Simulation summary

According to r2SCAN+U, K$_2$Fe(SO$_4$)$_2$·2H$_2$O (space group P$\bar{1}$) has a gap slope with pressure of -15.5 meV/GPa, a calculated gap slope with log volume of 0.57 eV, a calculated least direct gap slope with log volume of 0.53 eV, a log moment slope with log volume of 0.00 and a hydrostatic bulk modulus of 36.7 GPa. According to r2SCAN+rVV10, Cr$_2$KTe$_4$ (space group P2/m) has a sizes of spin moments (with spin-orbit coupling, Cr) of 3.07 μB, a sizes of spin moments (with spin-orbit coupling, Te) of 0.16 μB and a net spin moment (with spin-orbit coupling) of 5.55 μB per formula unit.